Computed values

interstitial O in amorphous In-Ga-Zn oxide (In:Ga:Zn = 1:3:6), charge -1, with O bonded to Ga at 2.08 Å, In at 2.19 Å, In at 2.26 Å, Zn at 2.47 Å by r2SCAN meta-GGA (remark: a learned potential made the glass) => net Bader charge of that oxygen atom -1.00 e
gas-phase silylation SiHCl3 + SiHCl3 → Si2Cl6 + H2 by transition-state theory with Eckart tunneling on PW6B95-D3(BJ)//ωB97X-D3(BJ) (remark: not checked against measurements) => log10 k at 100 °C (high-pressure limit, k in cm³ molecule⁻¹ s⁻¹) -53.8, log10 k at 200 °C (high-pressure limit, k in cm³ molecule⁻¹ s⁻¹) -45.7, log10 k at 300 °C (high-pressure limit, k in cm³ molecule⁻¹ s⁻¹) -40.3, log10 k at 400 °C (high-pressure limit, k in cm³ molecule⁻¹ s⁻¹) -36.5
rock-salt GaN co-doped with 25 at.% Mg and 25 at.% Zr (cation basis), fully relaxed, single Ga24Mg12Zr12N48 SQS by r2SCAN+rVV10 (remark: this method missed its lab check) => energy difference from the wurtzite phase, E − E_wurtzite 202.7 meV per formula unit
Ir(CH2CHCH2)(CH2CCH2)* decomposition to Ir(CH2CHCH2)* + CH2CCH2* on an Si-terminated IrSi(011) slab with axes labelled so that b < a < c by optB88-vdW//rev-vdW-DF2 (remark: this method puts whole depositions too far uphill) => reaction energy with each species adsorbed separately 0.31 eV
aqueous conversion of [Zn(C3H4N2)(H2O)5]²⁺ (octahedral, singlet, ligand bound by 1 ring N, protonated at ring N) to [Zn(C3H4N2)(H2O)4]²⁺ (trigonal bipyramidal, singlet, ligand bound by 1 ring N, protonated at ring N), balanced by liquid water; ligand, in any protonation state: pyrazole by LC-ωPBE-D3(BJ)/SMD//B3LYP-D4 with no outer waters (remark: not checked against measurements) => standard Gibbs free energy change at 25 °C 4.9 kJ mol⁻¹
single Ti atom on freestanding monolayer h-BN with a tetravacancy (one B and its three nearest neighbours missing) by HSE06+rVV10 on r2SCAN+rVV10 geometries (remark: the same calculation in r2SCAN+rVV10 missed its lab check) => −ΔE_ads at the most stable site, relative to the free atom 2.44 eV, energy at the most stable site relative to an adatom on the pristine sheet -1.74 eV
the gas-phase dissociative ionization e⁻ + SnMe2(NH2)2 → SnMe(NH2)2 + CH3⁺ + 2 e⁻ by B2GP-PLYP-D3(BJ)//ωB97X-D3(BJ) (remark: not checked against measurements) => thermochemical threshold at 0 K 12.55 eV
aqueous Si-N bond-breaking etch reaction between two HF molecules and the SiF3-N(SiH3)2 cluster model of SiN_x, reactants plus 3 explicit H2O, preformed etchant complex conc. 1 M, associative mechanism by ωB97M-V/SMD//B3LYP-D4 (remark: this method missed its lab check; ωB97M-V's Si-N barriers are far below those from measured etch rates) => gas-phase electronic contribution to ΔG‡ at 25 °C -4.2 kJ mol⁻¹, continuum solvation component of the Gibbs free energy barrier at 25 °C -19.0 kJ mol⁻¹, ΔZPE term of the free-energy barrier ΔG‡ at 25 °C 6.0 kJ mol⁻¹, thermal contribution to the activation enthalpy (excluding zero-point energy) at 25 °C -0.7 kJ mol⁻¹, −TΔS contribution to ΔG‡ at 25 °C 57.3 kJ mol⁻¹
splitting of a free HCOOH molecule into neutral HOCO and H fragments, parent molecule: formic acid by CCSD(T)//ωB97X-D3(BJ) (remark: not checked against measurements) => BDE(0 K) 4.25 eV
InGaZnO4 in P2/m, no. 10, Au on the Ga site, cation-ordered cell, minimum-energy defect configuration for every charge state by HSE06 hybrid DFT (remark: the supercell may bias an open shell's anisotropy; not checked against measurements) => linear strain dependence of the formation energy under in-plane biaxial tension on (001), defect charge +1, Fermi level pinned at the valence band edge -56 meV/%, formation energy strain slope, uniaxial tension ∥ [100], q = +1, EF − E_VBM = 0 28 meV/%
amorphous Ga-Zn oxide (Ga:Zn = 1:2), O atom (bonded to 4 Zn at 1.93 to 2.27 Å), defect-free, quenched sample 1 by HSE06 on r2SCAN geometries (remark: such values missed their lab check; a learned potential made the glass) => C_Q(¹⁷O) 5.24 MHz
Al(CH3CH(CH2)CH3)2(Me-amd)/IrAl(110) (Al/Ir-terminated), Me-amd: N,N'-dimethylacetamidinate by detailed balance with unit sticking on r2SCAN+rVV10//rev-vdW-DF2 (remark: the same calculation in rev-vdW-DF2 missed its lab check on binding energies) => lg(k_des/s⁻¹) at T = 200 °C -6.4, lg(k_des/s⁻¹) at T = 300 °C -1.5, lg(k_des/s⁻¹) at T = 400 °C 1.9